Computed values

Within r²SCAN, Au1 In4 Rh1 Y2 (space group Amm2) is found to have an imaginary part of the interband dielectric function at 3 eV of 14 and an imaginary part of the interband dielectric function at 5 eV of 7.0.
La5Sn2Bi2 (space group Cmce) was studied in r2SCAN+rVV10, where its number of 5d electrons per lanthanum atom in filled states equals 2.1, its band center ε_5d − E_F of occupied La states equals -1.86 eV, its number of 4f electrons per lanthanum atom in filled states equals 0.1, its band center ε_4f − E_F of occupied La states equals -1.50 eV, its number of 5s electrons per tin atom in filled states equals 1.3 and its band center ε_5s − E_F of occupied Sn states equals -7.12 eV.
Sr2Pd5In3 (space group Ibam) was studied in r²SCAN, where its d_NN(Pd–In) equals 2.66 Å and its d_NN(Sr–Pd) equals 3.30 Å.
Within r²SCAN, the 119Sn nuclear gamma resonance (NGR) spectrum of Au5 Sn7 (space group C2/m) is found to have a mean IS (vs. CaSnO3 or SnO2) of 2.54 mm/s.
Cu6 In6 Sc1 (space group Immm) was studied in r²SCAN, where its minimum Cu–Cu interatomic distance equals 2.64 Å, its d_NN(Cu–In) equals 2.70 Å and its d_NN(Sc–In) equals 3.02 Å.
Al3 V12 W1 (space group Pmmm) was studied in r²SCAN, where its density of electronic states at ε_F equals 1.19 per eV per atom.
Bi2 Cl1 S4 Y1 (space group C2/m) was studied in r2SCAN shifted to the HSE06 gap + spin-orbit coupling, where its theoretical absorption onset relative to the band gap equals 0.41 eV, its direct absorption onset at α = 10 μm⁻¹ equals 2.72 eV, its α_direct at λ = 589 nm equals 0.00 per μm and its photovoltaic efficiency limit of a 0.5 μm film from direct optical transitions equals 12.4 %.
Within r²SCAN, Cu3 Sn1 (space group Pm-3m) is found to have a real part of the relative permittivity at 633 nm of -19 and an imaginary part of the dielectric function at 633 nm of 9.9.
KSr2NpCl8 (space group P2/m) was studied in r2SCAN+U, where its formation energy from the elements equals -2.56 eV per atom.
Within r2SCAN+U shifted to the HSE06 gap, Li3Fe4CrO8 (space group C2/m) is found to have a long-wavelength index of refraction of 2.32, an ε_inf of 5.39, a RI at 589 nm of 2.22, a double refraction at long wavelengths of 0.447, a birefringence at 589 nm of 0.128 and a direct absorption onset at α = 1 μm⁻¹ of 1.02 eV.
Within r²SCAN, Mg5RhAg4 (space group P4/mmm) is found to have an average volume per atom of 17.3 A^3/atom.
Within r²SCAN, Ni4 Si4 Y3 (space group Immm) is found to have a R at λ = 450 nm of 48 %, a R at λ = 550 nm of 45 %, a R at λ = 633 nm of 48 % and a R at λ = 650 nm of 48 %.
Within r²SCAN, Cu3 Nb1 S2 Se2 (space group Cmm2) is found to have a principal EFG component V_zz at the Nb site of 0.76 ×10²¹ V/m², a niobium electric field gradient (EFG) asymmetry parameter of 0.56, a magnitude of C_Q(Nb) of 5.92 MHz, a Nb NQR frequency ν_NQR (highest line) of 0.961 MHz, a principal EFG component V_zz at the Se site of -7.17 ×10²¹ V/m² and a selenium electric field gradient (EFG) asymmetry parameter of 0.12.
Ag2 Al1 As1 Se4 (space group I-4) was studied in r2SCAN+rVV10, where its theoretical density equals 5.08 g/cm3.
Within r²SCAN, Fr3 Lu1 O8 P2 (space group P-3m1) is found to have an electron mass m* in the basal (ab) plane of 0.38 mₑ and an electron m* (∥ c) of 0.41 mₑ.
Ag3 Br8 K3 Mg1 (space group R-3m) was studied in r2SCAN+rVV10, where its effective mass of electrons equals 0.33 mₑ.